We ran r²SCAN+rVV10 on NaIn$_2$NpCl$_6$ in C2/m, #12 and found that its site moments (Np) is 3.66 μB.